Task: estimate the r²SCAN+U+rVV10 result for NaW2O2Br6 (Imm2).
Answer: volume 24.3 Å³/atom

Q: What does r²SCAN+rVV10 give for RbLiRuCl6 (P312)?
A: The volume is 27.6 Å³/atom.

Q: What does r2SCAN give for TaVGa (Imma)?
A: The volume is 15.2 Å³/atom.

Q: What does r²SCAN+rVV10 give for NaSr2CeS4 (P2/m)?
A: The volume is 25.7 Å³/atom.

Q: What does r²SCAN+rVV10 give for AuInTe4 (C2/m)?
A: The volume is 28.8 Å³/atom.

Task: estimate the r2SCAN result for CaPt2Zn4 (P4_2/mnm).
Answer: volume 16.9 Å³/atom

Q: What does r2SCAN give for La6IrGe2 (P-62m)?
A: The volume is 28.8 Å³/atom.

Task: estimate the r2SCAN result for NbFeCoAl (F-43m).
Answer: volume 13.2 Å³/atom